Simulation summary

At the DFT (r2SCAN) level, cubic MgCuAuGa (F-43m) shows a L* (CIELAB colour) of 84, an a* of -1, a yellowness (b*) of -6 and a C* (CIELAB color) of 6.
At the DFT (r2SCAN) level, CaAgIn4 (Cmcm) shows a L* (CIELAB colour) of 88, an a* of 0.00, a yellowness (b*) of 2 and a C* (CIELAB color) of 2.
According to DFT (r2SCAN), orthorhombic LaPt$_{5}$Sn$_{2}$ (Immm) has a L* (CIELAB colour) of 80, an a* of -2, a yellowness (b*) of 7 and a C* (CIELAB color) of 7.
According to DFT (r2SCAN), tetragonal CuAuZn (I4mm) has a L* (CIELAB colour) of 91, an a* of -2, a yellowness (b*) of 25 and a C* (CIELAB color) of 25.
At the DFT (r2SCAN) level, trigonal UCu$_{2}$P$_{2}$ (P-3m1) shows a L* (CIELAB colour) of 73, an a* of 2, a yellowness (b*) of -1 and a C* (CIELAB color) of 2.
At the DFT (r2SCAN) level, trigonal AgSnNb$_{2}$S$_{4}$ (P-3m1) shows a L* (CIELAB colour) of 65, an a* of 6, a yellowness (b*) of -3 and a C* (CIELAB color) of 7.
At the DFT (r2SCAN) level, hexagonal CaNi$_{2}$Rh$_{3}$ (P6/mmm) shows a L* (CIELAB colour) of 87, an a* of -1, a yellowness (b*) of 0.00 and a C* (CIELAB color) of 1.
At the r2SCAN+rVV10 level, orthorhombic Sr$_{7}$Bi$_{3}$N$_{2}$ (Cmmm) shows a L* (CIELAB colour) of 61, an a* of -2, a yellowness (b*) of -5 and a C* (CIELAB color) of 6.
At the r2SCAN+rVV10 level, monoclinic Cu$_{2}$ZrTe$_{3}$ (P2$_{1}$/m) shows a L* (CIELAB colour) of 69, an a* of -2, a yellowness (b*) of -1 and a C* (CIELAB color) of 2.
According to r2SCAN+rVV10, monoclinic La$_{4}$SeBr$_{5}$ (C2/m) has a L* (CIELAB colour) of 60, an a* of 9, a yellowness (b*) of 8 and a C* (CIELAB color) of 12.
According to DFT (r2SCAN), hexagonal MgTaB$_{4}$ (P6/mmm) has a L* (CIELAB colour) of 75, an a* of 1, a yellowness (b*) of 9 and a C* (CIELAB color) of 9.
At the DFT (r2SCAN) level, monoclinic Sc$_{6}$GeSi$_{2}$S$_{3}$ (C2/m) shows a L* (CIELAB colour) of 72, an a* of -1, a yellowness (b*) of 6 and a C* (CIELAB color) of 6.
At the DFT (r2SCAN) level, La3HfP5 (P63/mcm) shows a L* (CIELAB colour) of 71, an a* of 0.00, a yellowness (b*) of 1 and a C* (CIELAB color) of 1.
According to DFT (r2SCAN), tetragonal Mg$_{2}$TiFeRh$_{4}$ (P4/mmm) has a L* (CIELAB colour) of 80, an a* of -2, a yellowness (b*) of -1 and a C* (CIELAB color) of 2.
According to r2SCAN+rVV10, monoclinic PtSn$_{2}$Bi$_{2}$Se$_{2}$ (C2/m) has a L* (CIELAB colour) of 79, an a* of 0.00, a yellowness (b*) of -3 and a C* (CIELAB color) of 3.
According to DFT (r2SCAN), orthorhombic RuCuZnGa (Pmmm) has a L* (CIELAB colour) of 71, an a* of 5, a yellowness (b*) of 5 and a C* (CIELAB color) of 7.